Calculations on an isolated sheet of rhombohedral Te2As2S (#166) (3-layer) with rVV10 yield a cleaving energy of 0.44 J/m2.
With DFT (LDA), we obtain for rhombohedral Al2IrLa (#160) a density of states within about 0.2 eV of the Fermi energy of 0.707 states/eV per atom and an avg. Fermi velocity v_F of 3.705 10⁵ m/s.
With DFT-HSE06, we obtain for a Li-for-Cu substitution (Li_Cu) in trigonal SnCuHf (#157) (substitution level 1/9) a density of states within about 0.4 eV of the Fermi energy of 0.338 states/eV per atom.
Calculations on an Al-for-Pt substitution (Al_Pt) (next to 3 Pt and 3 Te) in monoclinic Pt2Te3 (#12) (substitution level 1/12) with DFT-PBEsol yield a density of states within about 0.4 eV of the Fermi energy of 0.371 states/eV per atom.